Within r2SCAN + transition-state theory with a kT/h prefactor, an O vacancy in the near-interface region of SiO2 on strained Si0.75Ge0.25(001) (matched to Si) (0.9 Å into the Si0.75Ge0.25 from interface 1, total charge 0, reaction: Si-Si + HCl → Si-Cl + H-Si) (remark: one path at one site in one model; an end point may not be fully relaxed; more than one step, with one saddle converged; not checked against measurements) is found to have a log10 of the forward rate constant (s⁻¹) from the ZPE-corrected barrier at 125 °C of 7.6, a log10 of the forward rate constant (s⁻¹) from the ZPE-corrected barrier at 400 °C of 10.0, a log10 of the backward rate constant in s⁻¹, including ZPE correction, at 125 °C of -7.0 and a log10 of the backward rate constant in s⁻¹, including ZPE correction, at 400 °C of 1.3.